Calculated properties

[DFT-PBEsol] EuFe2P2 [I4/mmm]: density of states within about 0.4 eV of the Fermi energy = 1.297 states/eV per atom, spin polarization near the Fermi level = 60.69 %, max. atomic spin moment ms = 6.634 Bohr magnetons
[DFT-r2SCAN] CaIrAu [Imma, no. 74]: density of states within about 0.4 eV of the Fermi energy = 0.619 states/eV per atom, Hill shear modulus = 49.90 GPa, Hill-averaged Young's modulus = 132.8 GPa, Poisson's ratio from the Hill-averaged bulk and shear moduli = 0.331, longitudinal wave velocity of the polycrystalline aggregate = 4.004 km s⁻¹, polycrystalline shear wave velocity = 2.012 km s⁻¹
[DFT-PBEsol] Hf2ZrS4Se2, V substituting for Zr in a sheet, 1 in 4: valence band maximum below the vacuum level = 5.78 eV
[PET-MAD-S 1.6 (machine-learned potential)] Mg2Pb2Se3Te [P1, no. 1], (010) slab, 8.3 Å thick layer: surface energy γ = 0.33 J m-2
[DFT-HSE06] Co3Pt4Ni [I4/mmm, no. 139], (100) slab, 7.5 Å thick layer: E_vac − EF = 4.69 eV
[DFT-r2SCAN] SrBiBS4 [C2/m, no. 12], (110) slab, 11.2 Å thick layer (remark: doubtful: the cell, or its vacuum, may be too small for this result): surface energy γ = 0.36 J m-2
[DFT-PBEsol] La2OSe2 [Cmc21], (110) surface, 12.0 Å film: EA = 3.53 eV
[DFT (LDA)] Zn3Se2Te [I-4m2, no. 119], Cl(Se) center, substituted fraction x = 1/10: calculated largest energy gap near the Fermi level = 0.775 eV, calculated E_gap (HOMO-LUMO) = 0.000 eV
[DFT-PBEsol] Mg6CuZn [I4/mmm, no. 139]: mean atomic volume = 19.3 Å³ per atom
[rev-vdW-DF2] TeP2O6F2 [P-3, no. 147]: electron effective mass = 1.15 m₀
[DFT-PBEsol] Fe2Si3Ge5As3P5 [P1, no. 1] (remark: doubtful): hole conductivity effective mass (directional harmonic mean) = 1.961 m₀
[MACE-MPA-0 (machine-learned potential)] La5Ag3 [P4/mmm]: lowest zone-center optical phonon frequency (negative if imaginary) = 29.27 cm-1
[DFT-PBEsol] TiSbTe [Immm, no. 71]: density of states within about 0.4 eV of the Fermi energy = 0.293 states/eV per atom
[DFT-r2SCAN] HfZr2Se4 [P1]: density of states within about 0.4 eV of the Fermi energy = 0.482 states/eV per atom, ΔH_mix relative to Zr3Se4 (C2/m) and Hf3Se4 (C2/m) = -4.271 meV atom⁻¹
[DFT-HSE06] GaB4P5 [Imm2, no. 44], V(P)^{×} center (next to 2 B and 2 Ga), calculated in a cell of 30 atoms: calculated largest energy gap near the Fermi level = 0.676 eV, calculated E_gap (HOMO-LUMO) = 0.000 eV, total spin moment per cell = 1 Bohr magnetons, max. atomic spin moment ms = 0.177 Bohr magnetons
[DFT-HSE06] aluminum niobate [P2/c, no. 13], (001) slab, 4.9 Å thick layer: valence band maximum below the vacuum level = 7.88 eV
[HISS] Ca2NCl [P63/mmc], (11-20) surface, 7.2 Å film: valence band maximum below the vacuum level = 3.87 eV
[TASK] silver chloride [R3m, no. 160], (11-20) slab, 8.4 Å thick layer: EA = 3.85 eV; vs lab value: AgCl (Fm-3m): electron affinity = 3 eV
[r2SCAN+SOC] Ba3Pd2Ga2 [Immm, no. 71], (100) slab, 8.7 Å thick layer (remark: doubtful: it includes the strain energy of another functional's geometry): surface energy γ = 0.61 J m-2
[optB88-vdW] W3Mo2S7Se3 [Cm, no. 8], atomically thin sheet, 2 layers thick (remark: doubtful): EA = 3.83 eV
[DFT-r2SCAN] LaRuIrB2 [I-4m2, no. 119]: a-axis length = 3.949 Å, c-axis lattice parameter = 10.14 Å, ρ = 9.532 g/cc, mean nearest-neighbor separation = 2.340 Å, shortest interatomic distance = 2.121 Å
[DFT-PBEsol] Y2CuAs2, thin film exposing the (11-20) face, thickness ≈ 8 Å, indices referred to the ordered cell, Au substituted for the outermost Cu: E_vac − EF = 4.06 eV
[DFT-PBEsol] CaTiSb2 [R3m, no. 160], (11-20) slab, 8.1 Å thick layer: surface energy γ = 0.81 J m-2
[DFT-r2SCAN] Sc5PtAu4 [P4/mmm], Mg substituting for Sc (site 2 of 3), 1 in 20: density of states within about 0.4 eV of the Fermi energy = 0.669 states/eV per atom
[DFT-r2SCAN] Ti4Pd5Zn [P4/mmm], Ni substituting for Pd (site 3 of 3), 1 in 20 (remark: doubtful: the cells may be in different spin or electronic states, so their differences needn't come from the stated change): ΔV/V (per-atom volumes) = -0.059 %
[DFT-PBEsol] Mo6Ni7 [R-3m, no. 166], (10-11) slab, 8.0 Å thick layer: surface energy γ = 3.07 J m-2
[MVS] potassium cyanide [Pmmn, no. 59], (001) slab, 15.8 Å thick layer: EA = 1.44 eV
[DFT-r2SCAN] Ru2NiCuAl4 [I4mm], (100) surface, 6.0 Å film: mean nearest-neighbor separation = 2.505 Å, slab thickness between the outermost nuclei = 4.232 Å, shortest interatomic distance = 2.436 Å
[MS-PBEl] Ti2Si [P-62m, no. 189]: ΔHf = -0.66 eV atom⁻¹
[OFR2] KLi6IrO6 [R-3m, no. 166]: density of states within about 0.4 eV of the Fermi energy = 0.294 states/eV per atom, spin polarization near the Fermi level = -80.61 %, max. atomic spin moment ms = 1.141 Bohr magnetons
[DFT (LDA)] Pt3In7 [Im-3m, no. 229], vanadium at the In position (4-fold site), substituted fraction x = 1/28: density of states within about 0.4 eV of the Fermi energy = 0.375 states/eV per atom, spin polarization near the Fermi level = 25.01 %, max. atomic spin moment ms = 2.760 Bohr magnetons
[DFT-PBEsol] La4Zn3Si5 [P-6m2, no. 187], Hg(Zn) center (site 2 of 2), substituted fraction x = 1/9: density of states within about 0.4 eV of the Fermi energy = 0.472 states/eV per atom